Simulation summary

DFT-PBE predicts that monoclinic Ga2PSb (C2) has a volume of 25.2 Å³ per atom.
DFT-PBE gives tetragonal Ga3NAs2(100) surface (I-4m2) (7.6 Å film) a surface energy of 0.43 J/m².